Compound	Symmetry	System	Theory	Workfunction [eV]
BaGa4(112) surface	#139	Ga termination above BaGa2	DFT-r2SCAN	3.5
Ca2Fe2Si2C(001) surface	#12	Ca termination above Si	DFT-r2SCAN	2.7
Cu7Ge(111) surface	#225	Cu3Ge termination above 4 Cu	DFT-r2SCAN	4.7
Ba3Ru2O7(103) surface	#139	O termination above RuO	DFT-r2SCAN	4.5
Sr2Pt3AuSi4(001) surface	#115	Si termination above PtAu	DFT-r2SCAN	4.8
Mg4P6ON12(211) surface	#217	a half-occupied layer of N termination above N	DFT-r2SCAN	5.8
Nb2Ru3Ge2(01-15) surface	#160	Nb termination above Ru and Ge	DFT-r2SCAN	3.8
MnCoP(210) surface	#62	P termination above Mn	DFT-r2SCAN	4.5